Computed values

## cubic Ga12Mn (space group Im-3, No. 204), (001) facet, 7.5 Å slab
HSE06 results
calculated band gap: 0.00 eV

## hexagonal magnesium boronitride (space group P63/m, No. 176), (0001) facet, 11.2 Å slab
sX-LDA results
calculated band gap: 2.57 eV

## monoclinic NbTa2Sc3C6 (space group C2/m, No. 12)
HSEsol+SOC results
calculated band gap: 0.00 eV

## triclinic SnSiAs2S2 (space group P1, No. 1)
HSE06+D3 results
calculated band gap: 1.73 eV